Computed values

| Compound | Space group | Case | Theory | Remark | Result |
|---|---|---|---|---|---|
| orthorhombic Cs2 Hf1 Li2 Se4 | C222 | rubidium atom occupying a cesium lattice site, substitution level 1/8 | r²SCAN | - | a-axis length 6.357 Å; length of lattice vector b 14.25 Å; unit-cell parameter c 6.341 Å; average distance from the dopant site to its 16 nearest neighbors 4.040 Å; volumetric strain based on volume per atom -0.726 % |
| rhombohedral Bi1 Cu1 S2(101̄0) | R3̄m | film thickness 10.8 Å | SOGGA | - | electron work function 5.22 eV |
| cubic CmO₂(311) | Fm3̄m | film thickness 9.7 Å | r²SCAN | doubtful | average DOS within approximately ±0.2 eV of the Fermi level 0.549 states/eV per atom; spin polarization near the Fermi level 100 % |
| orthorhombic ordered Cd₀.₂₅Zn₀.₇₅Te | Pmm2 | neutral zinc vacancy (site 1 of 2), pure-element reservoirs, 32-atom supercell | SevenNet-0 (machine-learned potential) | - | defect formation energy 1.53 eV |
| orthorhombic Al1 Mn2 | Fmmm | - | HSE | - | average DOS within approximately ±0.4 eV of the Fermi level 0.654 states/eV per atom |
| Ra2YOsO6 | I4/mmm | neutral Y-on-Os antisite, 40-atom cell | r²SCAN | not the ground state | average outward breathing displacement of the defect's nearest neighbours 0.175 Å; displacement d_max of the most displaced host atom 0.175 Å |
| orthorhombic C2 Hf1 Ta2 | Immm | - | PET-OMAD-S (machine-learned potential) | - | bulk modulus B0 218 GPa |
| tetragonal Ba3 Cu2 Fe2 O5 Se2 | I4/mmm | neutral iron-on-copper antisite, pure-element reservoirs, 28-atom supercell | r²SCAN | not the ground state | defect formation energy 0.29 eV |
| orthorhombic ordered Ga₀.₆₂₅Al₀.₃₇₅As₀.₁₂₅Sb₀.₈₇₅ | Pmm2 | neutral gallium-on-aluminum antisite (site 3 of 3), pure-element reservoirs, 32-atom supercell | PET-MAD-S 1.6 (machine-learned potential) | - | defect formation energy 0.19 eV |
| Ag5 Pt1 | - | film with its surfaces parallel to the (101̄0) planes, ~13 Å thick ({11-20} of the parent hexagonal lattice), outermost Ag replaced by Hg | HSE | - | electron work function 4.05 eV |
| rhombohedral Mo1 Ni2 Si3 | R3m | rhenium atom occupying a molybdenum lattice site, substitution level 1/4 | GGA-PBEsol | - | substitution energy E_sub 0.65 eV |
| rock-salt PbSe | Fm-3m | Hf substituting for Pb, 1 in 16 | r²SCAN | doubtful | substitution energy E_sub -0.20 eV |
| tetragonal Ag1 C2 K1(110) | P4/mmm | film thickness 14.9 Å | GGA-PBEsol | - | conduction band minimum below the vacuum level 2.97 eV |
| triclinic ordered Ga₀.₅In₀.₅Sb₀.₅As₀.₅ | P1 | - | TASK | - | median of the energy distribution of optical transitions 4.016 eV |
| InGaNAs | Pmc21 | - | r²SCAN | - | a-axis length 3.815 Å; length of lattice vector b 6.543 Å; unit-cell parameter c 5.985 Å |
| tetragonal Ag2 V3(110) | I4/mmm | film thickness 4.2 Å | r²SCAN | - | surface energy σ 1.74 J/m² |
| MgYPd4Sn2 | R-3m | (11-20) surface, 6.9 Å film | r2SCAN+D3(BJ)-ATM | doubtful: it includes the strain energy of another functional's geometry | surface energy σ 1.26 J/m² |
| monoclinic Al1 In5 P4 Sb2 | Pm | - | PET-OMAD-S (machine-learned potential) | - | E_f -0.15 eV per atom |
| rhombohedral La8 N1 P3 S3 | R3̄m | arsenic atom occupying a phosphorus lattice site, substitution level 1/6 | HSE | doubtful: it includes the strain energy of another functional's geometry | substitution energy E_sub 0.16 eV |
| Fe3Co4 | R-3m | - | SOGGA | - | average DOS within approximately ±0.4 eV of the Fermi level 0.890 states/eV per atom; spin polarization near the Fermi level -61.78 %; highest spin moment of any atom 2.756 Bohr magnetons |
| cubic Al1 Co1 Ru1 Ti1(110) | F4̄3m | film thickness 8.3 Å | r²SCAN | - | surface energy σ 2.75 J/m² |
| tetragonal Pt3 Rh5 | P4/mmm | - | r²SCAN | - | a-axis length 2.724 Å; unit-cell parameter c 15.42 Å; ρ 15.96 g/cc; avg. NN distance rNN 2.688 Å; shortest interatomic distance d_min 2.652 Å |
| monoclinic ordered Hf₀.₈Zr₀.₂Se₂ | C2/m | neutral hafnium vacancy (site 2 of 2), 45-atom simulation cell | DFT-LDA | doubtful: the moment doesn't fit the electron count, so bands are partly filled on this k-mesh | total spin magnetic moment of the cell 0.617 Bohr magnetons; highest spin moment of any atom 0.118 Bohr magnetons |
| rhombohedral ordered Ba₀.₅Ca₀.₅F | R3̄m | - | GGA-PBEsol | - | C44 19.61 GPa; Voigt-Reuss-Hill Poisson ratio ν_VRH 0.310; isotropic aggregate VP 4.301 km s⁻¹; shear sound speed (polycrystalline) 2.257 km s⁻¹; elastic Debye temperature θD 255.1 K |
| tetragonal ordered Mg₀.₅Hg₀.₂₅Zn₀.₂₅S(100) | I4̄2m | film thickness 5.7 Å | r2SCAN+D3(BJ)-ATM+SOC | doubtful: it includes the strain energy of another functional's geometry | surface energy σ 1.09 J/m² |
| tetragonal Hf1 N2 O1 Zr1 | I4mm | neutral oxygen vacancy, 25-atom simulation cell | GGA-PBEsol | - | calculated max. energy gap near EF 1.126 eV; calculated energy separation between the highest filled and lowest empty states 0.355 eV |
| triclinic Au1 Ga1 Te2 | P1 | neutral tellurium vacancy (site 4 of 4), 32-atom simulation cell | PBE0 | doubtful: the k-mesh, or the interpolation on it, may be too coarse | calculated max. energy gap near EF 0.999 eV; calculated energy separation between the highest filled and lowest empty states 0.999 eV |
| monoclinic Ag2 Cd1 S2 Se2 Sn1 | C2 | neutral native tin interstitial, 32-atom simulation cell | rev-vdW-DF2 | - | calculated max. energy gap near EF 0.420 eV; calculated energy separation between the highest filled and lowest empty states 0.420 eV |
| tetragonal Be1 Mg1 O4 Zn2(100) | I4̄2m | film thickness 11.0 Å | GGA-PBEsol | - | surface energy σ 2.70 J/m² |
| tetragonal Hf1 Pt2 Si2(100) | I4/mmm | film thickness 5.9 Å | GGA-PBEsol | - | surface energy σ 1.67 J/m² |
| orthorhombic Mg2 Ni1 O4 | Imma | - | r²SCAN | - | a-axis length 5.778 Å; length of lattice vector b 5.802 Å; unit-cell parameter c 8.371 Å |
| tetragonal Fe2 Ge1 P1 Y1(100) | I4mm | film thickness 5.8 Å | PBEsol+DMFT | - | largest paramagnetic-state d-shell local moment at long times 1.276 Bohr magnetons; maximum equal-time d-shell moment 2.032 Bohr magnetons; mass enhancement m*/m 2.108 |